## Ge3Sn2Pb3 (Fmm2)
DFT (r2SCAN) results
density of states within about 0.4 eV of the Fermi energy: 0.161 states/eV per atom

## Fe3Ni4Ga (I4/mmm), neutral Ni antisite on the Ga site, 32-atom supercell, referenced to the pure elements
N12 results
remark: doubtful: it includes the strain energy of another functional's geometry
energy of formation: 1.05 eV

## NiIn2Te4 (I-4), neutral In vacancy defect (site 2 of 2), 35-atom supercell, referenced to the pure elements
DFT-PBEsol results
energy of formation: 1.52 eV

## Hf5SSe8Te (Cm), freestanding sheet, 1L
HSE06+D3 results
mean distance to the closest neighbouring atom: 2.637 Å
thickness between the outermost atoms: 3.446 Å
a: 6.496 Å
b-axis length: 18.76 Å

## elemental chromium (Cr) (Pm-3n), Lu substitutional (14-fold site), with 6.25% lutetium
DFT (r2SCAN) results
a: 4.601 Å
average of the 14 shortest interatomic distances from the doping site: 2.759 Å
volume change per atom: 6.223 %

## L12 VPd3, Pd-site Ge, sublattice concentration 1/24
hybrid DFT (HSE06) results
remark: doubtful
substitution energy: -3.05 eV

## CuMnBiSe3 (P2_1/m), (001) face, film 16.5 angstroms in thickness
hybrid DFT (HSE06) results
remark: not the ground state
VBM depth below vacuum: 5.66 eV

## Cr2TiHf2N5 (R-3m), neutral Cr antisite on the Ti site, 40-atom supercell, referenced to the pure elements
r2SCAN+rVV10 results
energy of formation: 2.67 eV

## Ca2MgO3 (P-3m1)
hybrid DFT (HSE06) results
a: 3.258 Å
c: 7.996 Å

## nickel(III) fluoride (NiF3), (11-20) surface slab, thickness t ≈ 10 Å
HSE03 results
computed E_g: 1.13 eV

## CoNiCu2 (P-6m2)
DFT (r2SCAN) results
density of states within about 0.4 eV of the Fermi energy: 0.766 states/eV per atom
spin polarisation in the vicinity of the Fermi level: -42.34 %
maximum atom-resolved spin moment: 1.936 μ_B

## NiAs-type AuSn
hybrid DFT (HSE06) results
density of states within about 0.4 eV of the Fermi energy: 0.288 states/eV per atom

## Ti4NiGe3 (I4/mcm)
DFT-PBEsol results
remark: without LO-TO splitting
maximum zone-center phonon frequency (no LO-TO splitting): 346 cm⁻¹

## W5Mo7 (P2/m), neutral C in an interstitial position, supercell size: 24 atoms, chemical potential limit: W-rich
r2SCAN+D3(BJ)-ATM results
energy of formation: 1.66 eV

## Al2NP (Pmc21), (110) surface, 9.0 Å film
hybrid DFT (HSE06) results
computed E_g: 2.66 eV

## Sn6SiGe7 (R3m)
SG4 results
remark: doubtful: it includes the strain energy of another functional's geometry
E_form: 0.08 eV atom⁻¹

## LiNbO3-type zinc metagermanate (R3c)
v2-sregTM results
electron band mass: 0.23 mₑ

## HfPd2Cu (P4/mmm)
DFT-PBEsol results
density of states within about 0.2 eV of the Fermi energy: 0.311 states/eV per atom
Fermi-surface average of v_F: 6.177 10⁵ m/s
arithmetic mean of the Voigt and Reuss shear moduli: 59.82 GPa
E_Hill: 161.3 GPa
elastic stiffness constant C11: 215.7 GPa
elastic stiffness constant C12: 179.3 GPa

## SrGeV2O8 (C2/m), (100) face, film 12.6 angstroms in thickness
hybrid DFT (HSE06) results
EA: 4.88 eV

## Zn8S5Te3 (Cm), neutral Te vacancy defect (site 2 of 3), 32 atoms per supercell
hybrid DFT (HSE06) results
computed largest gap near E_F: 1.843 eV
computed energy gap between occupied and unoccupied states: 1.843 eV

## CoAsO4 (Imma)
hybrid DFT (HSE06) results
average volume per atom: 10.3 Å³/atom

## TiNb2Zn6 (P6/mmm), (10-10) face, film 18.9 angstroms in thickness
DFT-PBEsol results
surface energy σ: 1.87 J/m2

## FeSeF (P3m1)
r2SCAN+rVV10 results
net magnetic moment μ: 1.21 Bohr magnetons per atom

## Nb4MoCN4 (P3m1)
DFT (r2SCAN) results
a: 2.946 Å
c: 14.34 Å

## VCo2Si3 (R3m), (11-20) face, film 3.7 angstroms in thickness
hybrid DFT (HSE06) results
remark: doubtful: it includes the strain energy of another functional's geometry
surface energy σ: 2.24 J/m2

## BaH2Ni3V2O10 (R-3m), Au substituting for Ni, 1 in 6
DFT-PBEsol results
remark: not the ground state; doubtful: the moment doesn't fit the electron count, so bands are partly filled on this k-mesh
total spin magnetic moment of the cell: 9.125 μ_B
maximum atom-resolved spin moment: 1.523 μ_B

## BaAg2 (Cmmm), Ag-site Zn, sublattice concentration 1/16
DFT-PBEsol results
remark: doubtful
density of states within about 0.4 eV of the Fermi energy: 0.447 states/eV per atom

## Ti2GaN (P6_3/mmc), (10-10) face, film 12.9 angstroms in thickness
PET-OMat-S (machine-learned potential) results
surface energy σ: 2.31 J/m2

## magnesium indium selenide (MgIn2Se4) (I-42m), (101) face, film 10.3 angstroms in thickness
DFT (r2SCAN) results
VBM depth below vacuum: 6.16 eV

## Fe5PtPdNi3 (Amm2), (010) surface, 5.4 Å film
SOGGA results
net magnetic moment μ: 1.76 Bohr magnetons per atom

## eulytine (bismuth orthosilicate), Si-site Cd, sublattice concentration 1/6
DFT (LDA) results
remark: doubtful: it includes the strain energy of another functional's geometry
substitution energy: 9.58 eV

## Ba2HgO2Br2 (C2/m)
r2SCAN+D4 results
remark: doubtful
hole effective mass m_h* harmonically averaged over directions: 2.985 mₑ